{"compound": "ZrRu(100)/In₂O₃(100)", "method": "r2SCAN+rVV10 with HSE06 band edges", "remark": "this method failed a lab check: a barrier's change between two metals on one substrate", "electron barrier [eV]": -0.66, "hole barrier [eV]": 3.27}
{"compound": "Au(111)/LiGaO₂(010) stack", "method": "r2SCAN+rVV10 with HSE06 band edges", "electron barrier [eV]": 2.28}